Crystal & Space group & Method & D(E$_F$) [per eV per atom] \\
\hline
monoclinic Al$_3$Mo$_2$V$_4$ & C2/m & r2SCAN & 0.76 \\
tetragonal MgZn$_2$Zr & P4/mmm & r2SCAN & 0.50 \\
orthorhombic In$_3$Ni & Cmcm & r2SCAN & 0.31 \\
monoclinic RuSc$_2$Sn$_2$ & C2/m & r2SCAN & 0.45 \\
orthorhombic AlC$_2$Ta$_4$ & Cmcm & r2SCAN & 0.35 \\
orthorhombic AuInSn$_2$ & Cmcm & r2SCAN & 0.40 \\
monoclinic Fe$_2$Ni$_5$Rh$_5$ & C2/m & r2SCAN & 0.80 \\
tetragonal Al$_5$Fe$_2$Ta & I4/mmm & r2SCAN & 0.36 \\
LaZn2Sb2 & P-3m1 & r2SCAN+rVV10 & 0.33 \\
TaMoIr2 & P4/mmm & r2SCAN & 0.72 \\
BaGa4Sn12 & Im-3 & r2SCAN & 0.47 \\
tetragonal CuGe$_4$Ir$_3$Y$_2$ & P$\bar{4}$m2 & r2SCAN & 0.42 \\